DFT results

Crystal	Symmetry	Functional	E_form [eV/atom]
Ac2P3N7	No. 15	DFT (r2SCAN)	-1.24
ScLa3Se6	No. 58	r2SCAN+rVV10	-2.28
Y3(SeO3)4F	P63	DFT (r2SCAN)	-2.21
AgAcLiGe2	No. 119	DFT (r2SCAN)	-0.61
La2TiPd3Sb4	P-4m2	DFT (r2SCAN)	-0.89
Er5V2O12	P-1	r2SCAN+U	-3.58
Ca5Y7Al16Cr2Si2O48	P1	r2SCAN+U	-3.42
ZnIrBa2	No. 38	DFT (r2SCAN)	-0.25
Ta2O9S2	No. 14	DFT (r2SCAN)	-2.18
Zn2Pd4ZrHf	No. 123	DFT (r2SCAN)	-0.67
VMnFe14	Cmmm	DFT (r2SCAN)	-0.01
Mo2FeTe4	No. 1	r2SCAN+rVV10	-0.20
Cr12Al2Zn3Se24	No. 119	DFT (r2SCAN)	-0.88
BePbKBr5	No. 15	r2SCAN+rVV10	-1.28
CsNpVBr6	P312	r2SCAN+U+rVV10	-1.68
NpGaCs2Br6	No. 12	r2SCAN+U	-1.74